Simulation summary

SnGe<sub>3</sub>O<sub>8</sub> in Cmmm, #65 | r2SCAN meta-GGA | magnetic moment per atom: 0.00 μB/atom
NiMoB<sub>2</sub> in Pnma, #62 | r2SCAN meta-GGA | magnetic moment per atom: 0.00 μB/atom
RbSbTe<sub>4</sub> in P-1, #2 | r²SCAN+rVV10 | magnetic moment per atom: 0.00 μB/atom
CsBr<sub>2</sub>Cl<sub>5</sub> in P-1, #2 | r²SCAN+rVV10 | magnetic moment per atom: 0.00 μB/atom
BiScSe3 in P21/m | r²SCAN+rVV10 | magnetic moment per atom: 0.00 μB/atom
Lu4HfTi3O14 in R-3m | r²SCAN+U | magnetic moment per atom: 0.00 μB/atom
AlBeZr in P-6m2, #187 | r²SCAN+rVV10 | magnetic moment per atom: 0.00 μB/atom
RuTiYO<sub>6</sub> in P2/c, #13 | HSE06 hybrid DFT | magnetic moment per atom: 0.00 μB/atom
HfB in R-3m, #166 | r2SCAN meta-GGA | magnetic moment per atom: 0.00 μB/atom
Nd2InN3 in Pnma | r2SCAN meta-GGA (remark: 4f moments left out) | magnetic moment per atom: 0.00 μB/atom
Tl₃ZrSnSe₄I in No. 4 | r²SCAN+rVV10 | magnetic moment per atom: 0.00 μB/atom
Ta3V5N10 in Cmcm | r2SCAN meta-GGA | magnetic moment per atom: 0.00 μB/atom
MgBiY<sub>3</sub>Se<sub>3</sub> in Pm-3m, #221 | DFT (PBEsol) | magnetic moment per atom: 0.00 μB/atom
Sn2OIF in Ama2 | r2SCAN meta-GGA | magnetic moment per atom: 0.00 μB/atom
Na2LiCa3Mg3Sb2AsTe3 in P31m | r2SCAN meta-GGA | magnetic moment per atom: 0.00 μB/atom
AlYB<sub>4</sub> in Cmmm, #65 | r2SCAN meta-GGA | magnetic moment per atom: 0.00 μB/atom